At the r2SCAN+rVV10 level, ZrSnS4 in No. 10 shows a formation energy of -1.17 eV per atom. According to MEAM (force field), MnFeNi6 in No. 123 (+2% (001) biaxial strain) has an energy relative to the unstrained cell of 6.446 meV/atom and a mean in-plane stress, positive in tension of 4.439 GPa. At the PBEsol level, rock-salt cesium chloride in No. 225 (+2% [110] uniaxial strain) shows a calculated smallest direct gap of 4.932 eV. Experimentally, unstrained CsCl (Pm-3m) has a band gap of 8.1 eV. At the PBE+D3(BJ) level, Al8Te4Se3S in No. 156 (-1.2% (0001) biaxial strain) shows an electron effective mass of 0.56 electron masses. According to PBEsol, Ta3SbO10 in No. 6 (+0.8% [100] uniaxial strain) has a calculated smallest direct gap of 2.236 eV. According to PBE, In4P2AsSb in No. 38 has a formation energy of -0.17 eV per atom. At the PBE level, a freestanding sheet of indium monotelluride (InTe) shows an electron affinity of 4.05 eV. According to CHGNet 0.3.0+D3(BJ) (machine-learned potential), Ga6AlInP8 in No. 6 (-1.6% [010] uniaxial strain) has an energy relative to the unstrained cell of 0.741 meV/atom and a uniaxial stress, positive in tension of -0.684 GPa.